Simulation summary

Zr4AuAsO2 in P-6m2 was studied in r²SCAN, where its cell volume per atom equals 16.3 A^3/atom.